DFT results

| crystal | space group | case | functional | remark | result |
|---|---|---|---|---|---|
| breaking of the Si-N bond by HF2⁻(aq) in SiN_x modeled as the cluster Si(NH2)2(OH)-NHSiH3 | - | with 6 extra explicit water molecules and 1 M etchant, via an associative route | ωB97M-V/C-PCM//B3LYP-D4 | this method missed its lab check; the change with temperature is unreliable; probably overstates the barrier, as another protonated group would leave first; a lower path may exist; ωB97M-V's Si-N barriers are far below those from measured etch rates | per-bond log10 TST rate (rate in s⁻¹) for 1 M etchant at T = 80 °C 1.4 |
| tungsten(IV) sulfide | - | PKA on the W sublattice, 2H, 6-fold S-coordinated PKA, 150 atoms, T = 0 K, r2SCAN+rVV10 lattice constants, PKA direction [-1 0.52 0.48 0.11] at 36° to a bond, impact parameter 0.9 Å on the W atom 3.0 Å ahead, one run, E_PKA = 35.7 eV | r2SCAN molecular dynamics | - | recoil atom displacement after 1056.52 fs 2.25 Å |
| the reaction RuO4* → RuO3* + O* on Ru/Si-terminated CsCl-type RuSi(110) precovered with 6.2 Cl per nm² | - | 0.97 nm² cell | rev-vdW-DF2 | this method missed its lab check on clean surfaces' barriers; the surface itself rearranges; the layer rearranges into a higher form than its reference, and a lower one may exist; the saddle has no imaginary mode on a rigid slab; the search may have missed a lower arrangement of the layer | activation energy from the adsorbed reactant 0.19 eV |
| O3 adsorbed on fluorinated bixbyite Y2O3(111), with 9.3 F per nm² | - | coverage 0.52 per nm², intact | r2SCAN+rVV10 | the gap nearly closes, so it's sensitive to the cell and method; one of several forms of this termination | shortest O_ads–Y_surf bond distance 2.40 Å; largest O-O bond length change, adsorbed minus free molecule 0.064 Å |
| transition state of the gas-phase reaction CoCp2 + Si(NH2)4 → Co(NH2)Cp + Si(NH2)3(cyclo[CHCHCHCHCH]) | - | quartet path; second reactant: a molecular model of an amino group; surface modeled: silicon nitride | ωB97X-D3(BJ) | another of the model's groups binds in the highest saddle, which may lie too low | Si···C separation in the nascent bond 2.42 Å; Mayer bond index for the forming Si-C bond 0.46 |
| amorphous InGaZnO_x (In/Ga/Zn molar ratio 4/1/1) | - | O atom (bonded to 4 In; 2.60 Å from the defect) at an O vacancy holding two H (charge +2; as one H on metal and a hydroxyl; the missing O was bonded to 4 In; nearest metals In at 2.1 Å, In at 2.3 Å, In at 2.5 Å, In at 2.6 Å and Ga at 3.3 Å) | r2SCAN meta-GGA | not checked against measurements; a learned potential made the glass; without the cell's charged background, about 0.2 eV higher per unit of positive charge; with the core hole its sign may differ | initial-state O 1s core-level binding energy shift relative to the O average in the defect-free film 0.33 eV; initial-state ΔBE(O 1s) vs. the same atom without the defect 0.39 eV |
| Sb substituting for one Ti atom at a depth of 0.8 Å in Si/Ti-terminated TiSi(210) | - | a > c > b, Sb off-site after relaxation | RPBE on rescaled rev-vdW-DF2 geometries | the same calculation in rev-vdW-DF2 missed its lab check on pure metals | E_form(Sb_Ti) with respect to SbH3(g) − 3/2 H2(g) and solid Ti 1.23 eV; impurity segregation energy, E(this site) − E(same site type 5.1 Å deep) -2.60 eV |
| CH3CH(CH3)OH* dissociation to CH3C(CH3)OH* + H* on C6H6/Mo(110) with 1.7 C6H6 species/nm² | - | surface cell area 1.75 nm² | harmonic transition-state theory on optB88-vdW//rev-vdW-DF2 | the same calculation in rev-vdW-DF2 missed its lab check on clean surfaces' barriers; any barrier to entering the layer is left out; may be too fast, as any rise to the separated fragments isn't counted | log10 of the reactive sticking coefficient at 300 °C, neglecting site blocking by the layer -3.5 |
| carborundum | P6_3mc | Li interstitial at the C-core 90° basal Shockley partial dislocation, 4H polytype, Burgers vector 1/3⟨1-100⟩, line along ⟨11-20⟩, glide plane (0001), core structure: glide set, with the double-period reconstruction, one defect per 12.3 Å of line | r2SCAN meta-GGA | this method missed its lab check in Si | dislocation binding energy of the defect with charge +1, positive if attractive 0.87 eV |
| non-crystalline La2Si2O7 | - | reaction Si-O + H2S → Si-SH + H-O of one molecule with one Si-O bond, at a single typical bond 1.66 Å long, where the attacked silicon has 4 Si–O bonds and the leaving oxygen has 2 O–Si bonds 118° apart, ahead of the molecule's arrival | r2SCAN+rVV10 | a learned potential made the glass | QTAIM charge of the attacked Si center 3.21 e; Bader effective charge of the departing O atom -1.65 e |
| alpha-aluminum(III) oxide | - | complex of a calcium substitutional on aluminum and a fluorine substitutional on oxygen, charge +2, spin 1, about C1 symmetry, nucleus: Ca with 1 F at 2.10 Å and 5 O at 2.14 to 2.28 Å, part of the defect, 4.06 Å from the atom with the most spin | HSE06 hybrid DFT | the isotropic part lacks core polarization | principal ⁴³Ca hyperfine coupling smallest in magnitude -9.04 MHz; Ca-43 hyperfine principal value with the intermediate modulus -12.4 MHz; ⁴³Ca hyperfine tensor eigenvalue of largest absolute value -15.6 MHz |
| amorphous phase of InGaZnO4 (270 K/ps quench) | - | Zn atom (neighbours O at 2.00, 2.01 and 2.02 Å; H at 1.68 Å; nearest metal Zn at 3.05 Å; 1.68 Å from the defect) at two interstitial H from a split H2 (charge 0; as one H on metal and a hydroxyl; the metals nearest to either H are Zn at 1.7 Å, In at 2.1 Å, Zn at 2.5 Å, Zn at 2.5 Å and In at 2.7 Å) | r2SCAN meta-GGA | not checked against measurements; a learned potential made the glass; with the core hole its sign may differ | initial-state Zn 1s core-level binding energy shift relative to the Zn average in the defect-free film 0.35 eV; initial-state ΔBE(Zn 1s) vs. the same atom without the defect 0.01 eV |
| bare wurtzite ZnO(10-10) | - | reaction N2H4 → NHNH2* + H* (dissociative adsorption), 1.34 nm² cell | r2SCAN+rVV10 | - | difference in zero-point energy between the transition state and the adsorbed state -0.14 eV; ΔZPE of the transition state relative to the separated reactants -0.04 eV; ΔE_ZPE of adsorption, prior to reaction 0.09 eV; zero-point vibrational contribution to the energy of reaction, with the separated reactants as the zero of energy and the product as the final state 0.06 eV |
| surface-bound F atom on Al-terminated Ni2Al3(10-11) | - | - | RPBE//rev-vdW-DF2 | the same calculation in rev-vdW-DF2 missed its lab check | adsorbate binding energy (negative = attractive) -5.56 eV; formation energy w.r.t. HF(g) + H2(g) -1.87 eV |
| bare monoclinic HfO2(001) | - | Cl atom (bonded to Al) of intact adsorbed AlCl3, coverage 0.95 per nm² | r2SCAN on r2SCAN+rVV10 geometries | the surface is metastable, as it has a lower form; at best metastable, as a reacted form is lower | net Bader charge of the chlorine atom in the ground state -0.80 e; Bader atomic charge q(Cl) in the core-hole final state, hole charge counted 0.03 e; core-hole-induced increase in the adsorbate's Bader electron count (overestimates CT) 0.18 |
| clean Si(100)-p(2×2) with buckled dimers | - | band of the symmetric C-H stretch of CH3 bonded to N (5 modes per cell) at the reacting site after the step HfCp(NMe2)3 → Hf(C5H5)(NMe2)2* + NMe2*, cell area 1.2 nm² | r2SCAN+rVV10 | the product may have lower forms | mean bond distance of the stretching bonds 1.098 Å; bond-projected interatomic force constant in Cartesian coordinates 28.2 eV/Å² |